Simulation summary

| crystal | system | functional | remark | most stable charge state over the full Si bandgap [e] |
|---|---|---|---|---|
| O vacancy near the interface of HfO2/SiO2 on Si(001) (model 2) | 1.0 Å into the amorphous SiO2 from interface 3, the second interface of SiO2 with HfO2, at a site bonded to 2 Si | r2SCAN meta-GGA | one site in one model; shallow levels aren't counted | 0.00 |
| O interstitial close to the Si(001)/Si<sub>2</sub>N<sub>2</sub>O interface | 8.2 Å into the Si from interface 1, bonded to 2 Si at charge 0 | r2SCAN meta-GGA | one site in one model; shallow levels aren't counted | 0.00 |
| Si dangling bond with three O back-bonds plus an added F atom near the interface between SiO<sub>2</sub> and Si(001), model 2 | 2.6 Å into the amorphous SiO2 from interface 1 | HISS | one site in one model; shallow levels aren't counted; a lower structure may be missing | 0.00 |
| P_Si near the Si<sub>4</sub>O<sub>5</sub>N<sub>2</sub>/Si(001) interface | 7.7 Å into the Si from interface 1 | HISS | one site in one model; shallow levels aren't counted | 1 |